Calculated properties

When a (010) slab of Ca<sub>7</sub>Ge<sub>3</sub>N<sub>2</sub> (Cmmm) is calculated with r2SCAN, the surface energy σ is 0.79 J/m^2.
When a (10-1) slab of Ca<sub>5</sub>VO<sub>6</sub> (C2/m) is calculated with r2SCAN, the surface energy σ is 0.84 J/m^2.
When the (101) surface of MgAgAs (Pnma) is calculated with r2SCAN, the surface energy σ is 0.66 J/m^2.
When a (012) slab of BaLaCuTe<sub>3</sub> (Pnma) is calculated with r2SCAN+rVV10 (remark: perhaps lowered by a distortion), the surface energy σ is 0.57 J/m^2.
When a (010) slab of YAlTe<sub>3</sub> (Ama2) is calculated with r2SCAN+rVV10, the surface energy σ is 0.08 J/m^2.
When a (0001) slab of In<sub>3</sub>Se<sub>2</sub> (R-3m) is calculated with r2SCAN+rVV10, the surface energy σ is 0.32 J/m^2.
We ran r2SCAN+rVV10 on a (0001) slab of NbWSe<sub>4</sub> (P-6m2) and found that its surface energy σ is 0.20 J/m^2.
When a (010) slab of LaAuO<sub>3</sub> (P2<sub>1</sub>/c) is calculated with r2SCAN, the surface energy σ is 0.58 J/m^2.
When a (112) slab of GaSn<sub>2</sub>Bi (I-42d) is calculated with r2SCAN+rVV10, the surface energy σ is 0.56 J/m^2.
When a (001) slab of gadolinium copper oxide (Gd<sub>2</sub>CuO<sub>4</sub>) (I4/mmm) is calculated with r2SCAN, the surface energy σ is 1.34 J/m^2.
We ran r2SCAN on a (001) slab of SrPbO<sub>2</sub> (C2/c) and found that its surface energy σ is 0.43 J/m^2.
When the (112) face of IrZnSr2O6 (I4/m) is calculated with r2SCAN, the surface energy σ is 1.14 J/m^2.